{"formula": "Hg4MgSeTe4", "sg": "Imm2, orthorhombic", "xc": "r2SCAN", "unit-cell parameter a [angstrom]": 4.585, "lattice parameter b [angstrom]": 4.595, "length of lattice vector c [angstrom]": 31.98, "mass density [g/cm3]": 6.980, "mean nearest-neighbor separation [angstrom]": 2.774, "min. internuclear distance [angstrom]": 2.615}
{"formula": "SnTa8(110) surface", "sg": "I4/mmm, tetragonal", "case": "20.8 Å film", "xc": "HSE06", "remark": "doubtful: it includes the strain energy of another functional's geometry", "γ_surf [J m-2]": 3.10}
{"formula": "Cu3Pt", "sg": "Pm-3m, cubic", "case": "Li_Cu center, 1 in 24", "xc": "r2SCAN", "substitution energy [eV]": -0.53}
{"formula": "Mg2HgZnS4", "sg": "I-42m", "case": "(100) surface, 11.3 Å film", "xc": "PET-OMat-S+D3(BJ) (machine-learned potential)", "γ_surf [J m-2]": 1.06}
{"formula": "IrCr(11-20) surface", "sg": "P-6m2, hexagonal", "case": "4.0 Å film", "xc": "LDA", "remark": "doubtful: the result may owe much to the strain of another method's geometry", "magnetization M [Bohr magnetons per atom]": 0.88}
{"formula": "Cu3Au-type SnNi3", "case": "Ca_Ni center, 4.17% Ca", "xc": "r2SCAN", "unit-cell parameter a [angstrom]": 3.738, "mean dopant-site bond length (CN = 12) [angstrom]": 2.763, "relative variation of the volume per atom [%]": 4.052}
{"formula": "TlLu2F7", "sg": "Cmmm, orthorhombic", "xc": "r2SCAN", "calculated band gap E_g [eV]": 5.70}
{"formula": "In7GaSe4S4", "sg": "P1", "case": "neutral In vacancy (site 2 of 7), 32-atom cell, from the pure elements", "xc": "PET-OMat-S+D3(BJ) (machine-learned potential)", "energy of formation [eV]": 2.20}
{"formula": "CdCu2SiS4", "sg": "Pmn2_1, orthorhombic", "case": "As_S center (site 1 of 3), 1 in 16", "xc": "r2SCAN+D3(BJ)", "substitution energy [eV]": 1.91}
{"formula": "IrPTe", "sg": "Pca21", "case": "(010) surface, 18.2 Å film", "xc": "rev-vdW-DF2", "ionization potential [eV]": 5.18}
{"formula": "Ta2W", "sg": "P-3m1", "case": "(10-10) surface, 7.9 Å film", "xc": "TM", "vacuum work function [eV]": 4.00}
{"formula": "GaIn3ScN5(100) surface", "sg": "Imm2, orthorhombic", "case": "6.9 Å film", "xc": "HSE06", "remark": "doubtful: the cells may differ in a second way, such as a distortion that only some of them made, so their differences needn't come from the stated change", "electron affinity [eV]": 4.10}
{"formula": "In6P2AsSb3", "sg": "Pmm2, orthorhombic", "case": "Pb_In center (site 6 of 6), 1 in 12", "xc": "AM05", "remark": "doubtful: it includes the strain energy of another functional's geometry", "substitution energy [eV]": 1.00}
{"formula": "HfTiSe2Te2", "sg": "P-3m1", "case": "neutral Te vacancy, 54-atom cell, from the pure elements", "xc": "HSE06+D3(BJ)", "remark": "doubtful: it includes the strain energy of another functional's geometry", "energy of formation [eV]": 3.40}
{"formula": "Si8CGe7", "sg": "Pmm2, orthorhombic", "case": "Ga_Si center (site 4 of 6), 1 in 16", "xc": "r2SCAN", "substitution energy [eV]": 0.56}
{"formula": "chalcopyrite AgGaS2", "sg": "I-42d", "case": "(110) surface, 12.0 Å film", "xc": "r2SCAN", "ionization potential [eV]": 6.18}
{"formula": "ScCaB4(11-20) surface", "sg": "P6/mmm, hexagonal", "case": "4.8 Å film", "xc": "HSE06", "vacuum work function [eV]": 3.28}
{"formula": "TaLaGe", "sg": "P4/nmm, tetragonal", "case": "Si_Ge center, 1 in 8", "xc": "r2SCAN", "density of electronic states g(E) within roughly 0.4 eV on either side of the Fermi level [states/eV per atom]": 0.688}
{"formula": "Ca2YCu2", "sg": "P4/mbm", "xc": "HSE06", "density of electronic states g(E) within roughly 0.4 eV on either side of the Fermi level [states/eV per atom]": 0.572}
{"formula": "Zn6AuPd2", "sg": "P-62m, hexagonal", "case": "Pd_Zn[0] center (12-fold site), 27-atom cell", "xc": "MGGAC", "density of electronic states g(E) within roughly 0.4 eV on either side of the Fermi level [states/eV per atom]": 0.313}
{"formula": "SnSrO3", "sg": "C222_1, orthorhombic", "case": "V_Sr[0] center (5-fold site), 40-atom cell", "xc": "r2SCAN+rVV10", "total spin moment m_s of the cell [μ_B]": 2, "highest spin moment of any atom [μ_B]": 0.477}
{"formula": "Al8Ru", "sg": "I4/mmm, tetragonal", "xc": "PET-OMat-S (machine-learned potential)", "frequency of the lowest Γ-point optical mode (negative values denote imaginary frequencies) [cm^-1]": 106.9}
{"formula": "Hf6CN", "sg": "P-31c, trigonal", "xc": "OFR2", "density of electronic states g(E) within roughly 0.4 eV on either side of the Fermi level [states/eV per atom]": 0.723}
{"formula": "CaSi2", "sg": "I4_1/amd, tetragonal", "case": "Hf_Ca center, 1 in 10", "xc": "r2SCAN", "unit-cell parameter a [angstrom]": 4.246, "length of lattice vector c [angstrom]": 13.35, "mean dopant-site bond length (CN = 12) [angstrom]": 3.085, "relative variation of the volume per atom [%]": -2.021}